Within r²SCAN+rVV10, Sc3GaO (Pm-3m, #221) is found to have a density of states within about 0.2 eV of the Fermi level of 0.580 states/eV per atom, a Drude plasma energy (mean over directions) of 3.668 eV and a resistivity times mean free path, ρλ (mean over directions) of 14.21 10⁻¹⁶ Ω m².
NbRhCu4 (F-43m) was studied in LDA, where its density of states within about 0.2 eV of the Fermi level equals 0.311 states/eV per atom.
B2 CoAl (Pm-3m) (+1.2% shear strain between [110] and [001]) was studied in r2SCAN, where its density of states within about 0.2 eV of the Fermi level equals 0.399 states/eV per atom, its mean Fermi velocity equals 3.129 10⁵ m/s, its energy relative to the unstrained cell equals 0.803 meV/atom and its shear stress equals 1.933 GPa.
Within AM05, Ti3GaC (Cmcm, #63) (uniaxial [001] strain of -0.8%) is found to have a density of states within about 0.2 eV of the Fermi level of 0.701 states/eV per atom.